Calculated properties

With transition-state theory on r2SCAN+rVV10, we obtain for a single Au adatom on bare monoclinic ZrO2(-111) (remark: this method missed its lab check on barriers) a jump rate per path along the easiest diffusion direction at 25 °C of 550000 s⁻¹, a jump rate per path along the easiest diffusion direction at 100 °C of 1.1e+07 s⁻¹, a jump rate per path along the easiest diffusion direction at 250 °C of 3.6e+08 s⁻¹ and a jump rate per path along the easiest diffusion direction at 400 °C of 2.4e+09 s⁻¹. With transition-state theory on r2SCAN+rVV10 with PBEsol's prefactor, we obtain for an individual Zn atom on the (111) surface of Pd (remark: this method missed its lab check on barriers; the slab's magnetism may be an artefact; only a scale, as the barrier is under 3 kT) a jump rate per path along the easiest diffusion direction at 250 °C of 1.2e+11 s⁻¹ and a jump rate per path along the easiest diffusion direction at 400 °C of 2.3e+11 s⁻¹. With transition-state theory on RPBE with r2SCAN+rVV10's prefactor, we obtain for one Sb atom adsorbed on bare NiSi(010) (Pnma, b < a and b < c) (remark: the same calculation in r2SCAN+rVV10 missed its lab check on barriers; probably depends on the cell's size; the thin slab distorts; the surface is metastable, as it has a lower form) a jump rate per path along the easiest diffusion direction at 25 °C of 43000 s⁻¹, a jump rate per path along the easiest diffusion direction at 100 °C of 1.5e+06 s⁻¹, a jump rate per path along the easiest diffusion direction at 250 °C of 9.2e+07 s⁻¹ and a jump rate per path along the easiest diffusion direction at 400 °C of 8.9e+08 s⁻¹. With transition-state theory on RPBE with PBEsol's prefactor, we obtain for an individual In atom on the (111) surface of Rh (remark: the same calculation in r2SCAN+rVV10 missed its lab check on barriers; only a scale, as the barrier is under 3 kT) a jump rate per path along the easiest diffusion direction at 25 °C of 1.7e+11 s⁻¹, a jump rate per path along the easiest diffusion direction at 100 °C of 2.5e+11 s⁻¹, a jump rate per path along the easiest diffusion direction at 250 °C of 4e+11 s⁻¹ and a jump rate per path along the easiest diffusion direction at 400 °C of 5.2e+11 s⁻¹. Calculations on an individual F atom on the (10-10) surface of Ru with transition-state theory on PBEsol (remark: the same calculation in r2SCAN+rVV10 missed its lab check on barriers) yield a jump rate per path along the easiest diffusion direction at 25 °C of 6.5e+10 s⁻¹ and a jump rate per path along the easiest diffusion direction at 100 °C of 1.6e+11 s⁻¹. Calculations on a single Ta adatom on Ti(0001) under 3% of biaxial compression with transition-state theory on PBEsol (remark: not checked against measurements; the program warned about an electronic state; the clean slab's structure differs between functionals; only a scale, as the barrier is under 3 kT) yield a jump rate per path along the easiest diffusion direction at 250 °C of 6.1e+10 s⁻¹ and a jump rate per path along the easiest diffusion direction at 400 °C of 1.1e+11 s⁻¹. With transition-state theory on r2SCAN+rVV10, we obtain for an individual Cl atom on the (100) surface of Au (remark: this method missed its lab check on barriers; only a scale, as the barrier is under 3 kT) a jump rate per path along the easiest diffusion direction at 250 °C of 1.5e+11 s⁻¹ and a jump rate per path along the easiest diffusion direction at 400 °C of 3e+11 s⁻¹. Calculations on an isolated Bi adatom on single-layer WSe2 with transition-state theory on HSE06//r2SCAN+rVV10 with r2SCAN+rVV10's prefactor (remark: the same calculation in r2SCAN+rVV10 missed its lab check on barriers; only a scale, as the barrier is under 3 kT) yield a jump rate per path along the easiest diffusion direction at 25 °C of 2.5e+11 s⁻¹, a jump rate per path along the easiest diffusion direction at 100 °C of 2.6e+11 s⁻¹, a jump rate per path along the easiest diffusion direction at 250 °C of 2.7e+11 s⁻¹ and a jump rate per path along the easiest diffusion direction at 400 °C of 2.8e+11 s⁻¹. Calculations on an individual Mo atom on the (100) surface of Ta with transition-state theory on PBEsol with r2SCAN+rVV10's prefactor (remark: the same calculation in r2SCAN+rVV10 missed its lab check on barriers) yield a jump rate per path along the easiest diffusion direction at 25 °C of 7.9e-12 s⁻¹, a jump rate per path along the easiest diffusion direction at 100 °C of 4.5e-07 s⁻¹, a jump rate per path along the easiest diffusion direction at 250 °C of 0.12 s⁻¹ and a jump rate per path along the easiest diffusion direction at 400 °C of 120 s⁻¹. Calculations on a single Ti atom adsorbed on Cu(100) at a biaxial strain of −1.5% with transition-state theory on r2SCAN+rVV10 (remark: not checked against measurements) yield a jump rate per path along the easiest diffusion direction at 25 °C of 2.7e+06 s⁻¹, a jump rate per path along the easiest diffusion direction at 100 °C of 4.6e+07 s⁻¹, a jump rate per path along the easiest diffusion direction at 250 °C of 1.1e+09 s⁻¹ and a jump rate per path along the easiest diffusion direction at 400 °C of 6.8e+09 s⁻¹. Calculations on a single Pt adatom on Ag(100) with transition-state theory on RPBE with r2SCAN+rVV10's prefactor (remark: the same calculation in r2SCAN+rVV10 missed its lab check on barriers) yield a jump rate per path along the easiest diffusion direction at 25 °C of 0.00012 s⁻¹, a jump rate per path along the easiest diffusion direction at 100 °C of 0.22 s⁻¹, a jump rate per path along the easiest diffusion direction at 250 °C of 1200 s⁻¹ and a jump rate per path along the easiest diffusion direction at 400 °C of 140000 s⁻¹. Calculations on B adatom (single, isolated) on monolayer h-BN with transition-state theory on PBEsol with r2SCAN+rVV10's prefactor (remark: the same calculation in r2SCAN+rVV10 missed its lab check on barriers) yield a jump rate per path along the easiest diffusion direction at 25 °C of 2.3e+08 s⁻¹, a jump rate per path along the easiest diffusion direction at 100 °C of 2.1e+09 s⁻¹, a jump rate per path along the easiest diffusion direction at 250 °C of 2.7e+10 s⁻¹ and a jump rate per path along the easiest diffusion direction at 400 °C of 1.1e+11 s⁻¹.